First-principles data

molybdenum ruthenium silicide Mo3RuSi4 in P-6m2, #187; PET-OMat-S (machine-learned potential); shear modulus (Hill average): 95.71 GPa; Young's modulus (Hill average): 248.4 GPa; elastic constant C11: 270.1 GPa; elastic constant C12: 127.6 GPa; elastic constant C13: 188.9 GPa; elastic constant C33: 353.5 GPa
Nb2Cr2CN in P4mm; SevenNet-0 (machine-learned potential); shear modulus (Hill average): 72.37 GPa; Young's modulus (Hill average): 198.5 GPa; elastic constant C11: 341.9 GPa; elastic constant C12: 273.1 GPa; elastic constant C13: 191.1 GPa; elastic constant C33: 337.1 GPa
cobalt nickel ruthenium silicide Co6NiRuSi16 in Fm-3m, #225; GFN1-xTB (tight binding); shear modulus (Hill average): 31.94 GPa; Young's modulus (Hill average): 89.46 GPa; highest zone-centre vibration of the computed cell: 386.1 cm⁻¹; energy of mixing from Co3NiSi8 and Co3RuSi8 in the Pm-3m structure: -0.119 meV/atom
zircon-type yttrium arsenate; LDA; shear modulus (Hill average): 56.79 GPa; Young's modulus (Hill average): 151.0 GPa; elastic constant C11: 271.7 GPa; elastic constant C12: 47.21 GPa; elastic constant C13: 95.27 GPa; elastic constant C33: 328.7 GPa
Hf4ZrN5 in Immm; PET-OMat-S (machine-learned potential); shear modulus (Hill average): 134.3 GPa; Young's modulus (Hill average): 341.8 GPa; Poisson's ratio (Hill average): 0.273; longitudinal speed of sound in a polycrystal: 5.893 km/s; transverse speed of sound in a polycrystal: 3.294 km/s; elastic Debye temperature: 480.3 K
TiPtSi2 in Pmc21; PET-OMat-S (machine-learned potential); shear modulus (Hill average): 51.67 GPa; Young's modulus (Hill average): 137.7 GPa
rock-salt sodium bromide in Fm-3m, #225; PET-OMat-S (machine-learned potential); shear modulus (Hill average): 11.60 GPa; Young's modulus (Hill average): 29.36 GPa; elastic constant C11: 39.75 GPa; elastic constant C12: 11.40 GPa; elastic constant C44: 10.15 GPa; Poisson's ratio (Hill average): 0.265 [experimental value: shear modulus 11 GPa (cubic, polycrystal, 293 K), Young's modulus 29 GPa, C11 38.7 GPa (rock-salt, single crystal, 293 K), C12 10.01 GPa (cubic, single crystal, 300 K), C44 9.7 GPa (rock-salt, single crystal, 293 K), Poisson's ratio 0.26]
yttrium scandium indium nitride YScInN3 in P3m1, #156; PET-OMAD-S (machine-learned potential); shear modulus (Hill average): 98.06 GPa; Young's modulus (Hill average): 248.2 GPa; elastic constant C11: 335.3 GPa; elastic constant C12: 109.4 GPa; elastic constant C13: 93.33 GPa; elastic constant C33: 324.9 GPa
SnSi2Ge3 in P3m1, #156; GGA-PBEsol; shear modulus (Hill average): 44.76 GPa; Young's modulus (Hill average): 110.3 GPa; elastic constant C11: 132.8 GPa; elastic constant C12: 39.06 GPa; elastic constant C13: 32.32 GPa; elastic constant C33: 146.5 GPa
magnesium cadmium zinc oxide MgCdZnO3 in C2/m, #12; MACE-MPA-0 (machine-learned potential); shear modulus (Hill average): 52.52 GPa; Young's modulus (Hill average): 140.1 GPa; highest zone-centre vibration of the computed cell: 491.3 cm⁻¹; energy of mixing from Mg2ZnO3 and Cd2ZnO3 in the C2/m structure: 41.94 meV/atom; Poisson's ratio (Hill average): 0.334; longitudinal speed of sound in a polycrystal: 5.843 km/s
indium gallium antimonide InGa2Sb3 in I-4m2, #119; PET-OMat-S (machine-learned potential); shear modulus (Hill average): 22.63 GPa; Young's modulus (Hill average): 57.15 GPa; elastic constant C11: 73.35 GPa; elastic constant C12: 15.74 GPa; elastic constant C13: 30.67 GPa; elastic constant C33: 60.53 GPa
Ga4Al2P3SbAs2 in Cm, #8; GFN1-xTB (tight binding); shear modulus (Hill average): 31.95 GPa; Young's modulus (Hill average): 82.24 GPa; highest zone-centre vibration of the computed cell: 375.5 cm⁻¹; Poisson's ratio (Hill average): 0.287; Vickers hardness (empirical estimate): 4.825 GPa; longitudinal speed of sound in a polycrystal: 5.076 km/s
ordered Mg0.5Zn0.5Se in P3m1, #156; PET-OMAD-S (machine-learned potential); shear modulus (Hill average): 17.77 GPa; Young's modulus (Hill average): 47.98 GPa; elastic constant C11: 78.66 GPa; elastic constant C12: 43.48 GPa; elastic constant C13: 35.55 GPa; elastic constant C33: 92.53 GPa
ordered Mg0.25Zn0.75Se in P-43m, #215; PET-OMAD-S (machine-learned potential); shear modulus (Hill average): 23.49 GPa; Young's modulus (Hill average): 61.98 GPa; highest zone-centre vibration of the computed cell: 296.4 cm⁻¹; energy of mixing from ZnSe and MgSe in the F-43m structure: 11.89 meV/atom; Poisson's ratio (Hill average): 0.319; longitudinal speed of sound in a polycrystal: 4.300 km/s
zirconium cobalt silicide ZrCo6Si6 in P6/mmm, #191; PET-OMat-S (machine-learned potential); shear modulus (Hill average): 124.2 GPa; Young's modulus (Hill average): 309.4 GPa; elastic constant C11: 349.5 GPa; elastic constant C12: 103.4 GPa; elastic constant C13: 110.7 GPa; elastic constant C33: 496.4 GPa
ScIn3N4 in Pm-3m; GGA-PBE (remark: doubtful); shear modulus (Hill average): 94.40 GPa; Young's modulus (Hill average): 235.2 GPa; Poisson's ratio (Hill average): 0.246; longitudinal speed of sound in a polycrystal: 6.264 km/s; transverse speed of sound in a polycrystal: 3.637 km/s; elastic Debye temperature: 511.6 K